First-principles data

According to PBE, the B$_4$N$_2$PAs (11-20) surface (P3m1, No. 156) (4.4 Å film) has a surface energy per unit area of -0.02 J/m2.
At the PBEsol level, the HfSnO$_4$ (001) surface (P2$_1$/c, No. 14) (5.3 Å film) shows a CBM depth below vacuum of 4.43 eV.
According to r2SCAN, $\mathrm{Cd_{Mg}}$ (next to 2 Cu and 10 Mg) in Mg$_6$CuSb (Amm2, No. 38) (4.17% Cd) has a density of states within about 0.4 eV of the Fermi energy of 0.297 states/eV per atom.
At the PET-OMAD-S (machine-learned potential) level, the (100) surface of RhAuPb4 (I422) (7.1 Å film) shows a surface energy per unit area of 0.45 J/m2.
According to rev-vdW-DF2, the tungsten mononitride (10-10) surface (P6$_3$mc, No. 186) (7.6 Å film) has a density of states within about 0.4 eV of the Fermi energy of 0.573 states/eV per atom.
According to PBEsol, h-scandium nitride (P6$_3$/mmc, No. 194) has a cell parameter a of 3.690 Å and a cell length c of 4.454 Å.
According to HSEsol, neutral $\mathrm{Va_{Te}}$ (next to 1 Bi and 2 Sb) in a sheet of BiSbTe$_3$ (20-atom cell) (remark: doubtful) has an IP of 4.86 eV.
According to PET-OMat-S (machine-learned potential), CoNiGeSi (Pmm2, No. 25) (remark: doubtful: it relaxed to a cell whose proportions differ from the given one's by over 8%) has an isotropic shear modulus μ (Hill approximation) of 42.88 GPa, an E$_{Hill}$ of 118.3 GPa, a Poisson's ratio (Voigt–Reuss–Hill average) of 0.380, a polycrystalline longitudinal elastic wave velocity v$_l$ of 5.473 km s⁻¹, a shear sound speed (polycrystalline) of 2.409 km s⁻¹ and a Debye characteristic temperature from elastic data of 351.1 K.